First-principles data

r²SCAN+rVV10 gives ditellurium bromide (C2/m) a magnetic moment of 0.0 μB/atom. DFT (r2SCAN) predicts that lithium orthothiostannate (P222₁) has a density of 2.50 g/cm³, an energy above competing phases of 90 meV/atom and a cohesive energy of 3.50 eV/atom. Experiment gives Li4SnS4 (orthorhombic, Pnma) a density of 2.6 g/cm³ (100 K, X-ray density). DFT (r2SCAN) gives BaPa2O6 (Immm) an electronic permittivity by r2SCAN of 5.41. r²SCAN+rVV10 gives Zr₂CBr₂ (R3̄m) a magnetic moment of 0.0 μB/atom. DFT (PBE) predicts that LaCuO₂ (Pa3̄) has a calculated band gap of 2.7 eV. DFT (r2SCAN) predicts that CaCoNi₄ (P6/mmm) has a formation energy of 0.0 eV/atom. DFT (r2SCAN) gives CaVHO2 (I4/mcm) a density of 3.91 g/cm³, an energy above competing phases of -18 meV/atom and a cohesive energy of 5.22 eV/atom. DFT (PBE) gives La₃Ge₃Br₂ (C2/m) a magnetic moment of 0.0 μB/atom.